Calculated properties

| formula | space group | case | functional | remark | result |
|---|---|---|---|---|---|
| Fe3CoGa | R-3m | (10-11) face | r²SCAN | - | surface energy 2.40 J/m2 |
| MgCdO2 | R-3m | - | r²SCAN+rVV10, averaged at 300 K | - | mean hole mass 1.33 mₑ |
| AgZn3GaS5 | P1 | Co on Ga's site | r²SCAN, against HSE06's band edges | - | defect's acceptor level, above the valence-band top 0.83 eV; defect's deepest level, from the nearer band edge 0.83 eV |
| cubic RhSi | P213 | (100) face | r²SCAN | - | surface energy 1.52 J/m2 |
| Li2ZnGeO4 | Pc | - | py-sc-fermi, on r²SCAN's energies with HSE06's band edges | for the dopant alone | Fermi level at 300 K, below the conduction-band bottom 1.17 eV |
| GeSi7O16 | Immm | - | r²SCAN | - | hole self-trapping energy 0.01 eV; depth of the self-trapped hole's level 0.87 eV |
| half-Heusler NbCoSb | - | (110) face | r²SCAN | - | adsorption energy of whole NH3 in r2SCAN -1.39 eV |
| La3BiO7 | Cmcm | - | r²SCAN+rVV10 | - | shear modulus 65 GPa; Young's modulus 169 GPa |
| Ca3SbBO3 | P63/mmc | carriers: electrons | HSE06 with spin-orbit coupling where it matters, over all directions | - | electron effective mass 0.66 m_e |
| HfZr3O8 | P1 | - | r²SCAN | - | density 7.09 g/cm³; energy above competing phases 18 meV/atom; cohesive energy 7.59 eV/atom |
| scheelite-type YVO4 | - | iron substitutional on vanadium | r²SCAN, against HSE06's band edges | - | defect's donor level, below the conduction-band bottom 2.91 eV; defect's acceptor level, above the valence-band top 1.93 eV |
| ThMgPb | I4/mmm | (112) face | r²SCAN | on (112), next to Th | barrier to splitting adsorbed NH3 in r2SCAN 0.96 eV; transition-state energy for splitting NH3 in r2SCAN -0.073 eV |